HSE06 ΔSCF on r²SCAN geometries predicts that an In atom (with a share of the trapped electrons; neighbours O at 2.14, 2.20, 2.23 and 2.23 Å; nearest metal Zn at 2.58 Å; 1.97 Å from the defect) at an O vacancy holding one H (charge -1; as H on metal; the missing O was bonded to 1 In, 1 Ga and 1 Zn; nearest metals Zn at 1.6 Å, In at 2.0 Å, Ga at 2.5 Å, Zn at 3.1 Å and Zn at 3.5 Å) in amorphous InGaZnO₄ cooled from the melt at 270 K/ps (remark: not checked against measurements; a learned potential made the glass; it may ionize in a larger cell; metals trap two of the electrons, and in HSE06 such forms are almost never as stable as charge +1; includes a lasting rearrangement of the glass; without the cell's charged background, about 0.2 eV higher per unit of positive charge) has an In 3d XPS binding energy shift vs. the mean over In atoms in the defect-free film of -0.83 eV.